Simulation summary

DFT-PBEsol predicts that the band of the C-H stretch of CH bonded to C and Si (2 modes per cell) at the reacting site after the step C2H2(g) → C2H2* (at the two atoms of one dimer (bare Si and bare Si)) on Si(001)-(2×1) surface terminated with hydrogen except at the reaction site (simulation cell of 2.4 nm²) (remark: the product may have lower forms) has a harmonic band position averaged over modes with intensities as weights of 3044 cm⁻¹.
r²SCAN+rVV10 predicts that the band of the O-H stretch of hydrogen-bonded OH bonded to Si (one mode per cell) at the reacting site before the step Hf-O-H* + SiH3(NiPr2) → Hf-O-SiH3* + HNiPr2 (earlier: HfCl4 binds at O-H and loses Cl as HCl, then H2O replaces the grafted group's Cl with OH, releasing HCl (three times)) on α-cristobalite SiO2(101) with 4.9 single silanols per nm² (1.6 nm² cell) (remark: such values missed their lab check in r2SCAN+rVV10) has a harmonic frequency ω of 3357 cm⁻¹ and a harmonic wavenumber with deuterium substituted for hydrogen of 2453 cm⁻¹.
RPBE at r²SCAN's lattice predicts that Hf on Si's site next to Si on N's site in β-Si3N4 (P63/m) (charge +4, Cs symmetry, local vibrational mode: the 2nd highest of 4 found about its light atoms, mostly of atoms other than the defect's Si, in a phonon gap) (remark: its lab check passed, but had no case like this; further local modes may be missing) has a harmonic frequency ω of 799 cm⁻¹.
rev-vdW-DF2 predicts that the band of the Si-H stretch of SiH bonded to two Cl and Si (one mode per cell) at the reacting site after the step SiH2Cl2(g) → SiHCl2* + H* (at the two atoms of one dimer (bare Si and bare Si)) on clean Si0.25Ge0.75(001)-2×1 (simulation cell of 2.5 nm²) (remark: the product may have lower forms) has a harmonic frequency ω of 2132 cm⁻¹.
rev-vdW-DF2 predicts that the band of the bend of OH bonded to Hf (one mode per cell) at the reacting site before the step (O)2HfCl2* + H2O → (O)2HfCl(OH)* + HCl (earlier: HfCl4 binds at O-H and loses Cl as HCl, then the grafted group loses Cl as HCl to another O-H) on hydroxylated (-111) surface of monoclinic HfO2 with 2.3 terminal OH/nm² and 2.3 bridging OH/nm² (simulation cell of 1.3 nm²) (remark: such values missed their lab check in r2SCAN+rVV10) has a harmonic frequency ω of 664 cm⁻¹.
r²SCAN+rVV10 gives the band of the Al-N stretch of NH2 bonded to Al (mixed with the motion of the slab's own bonds; one mode per cell) at the reacting site after the step N-H* + SiMe3(NMe2) → N-SiMe3* + HNMe2 on AlN(10-10) with NH2 and H coadsorbed one per site on all first-layer Al and N atoms respectively (simulation cell of 0.9 nm²) (remark: the product may have lower forms) a harmonic frequency ω of 732 cm⁻¹ and a harmonic wavenumber with deuterium substituted for hydrogen of 704 cm⁻¹.
HSE06 at r²SCAN's lattice predicts that a carbon dopant on an aluminum site (C_Al) in alpha-Al2O3 (charge +1, C3 symmetry, local vibrational mode: the highest of 2, 2-fold degenerate) (remark: its lab check passed, but had no case like this) has a harmonic frequency ω of 1442 cm⁻¹.
RPBE at r²SCAN's lattice predicts that the hydrogen-phosphorus pair (H_i–P_Si) in zincblende Si0.5Ge0.5 (F-43m, #216) (an ordered alloy, charge 0, C3v symmetry, local vibrational mode: the 2nd highest of 2, a bend or wag of H across its bond to P, 2-fold degenerate) (remark: may depend on the cell's size and k-points) has a harmonic frequency ω of 841 cm⁻¹.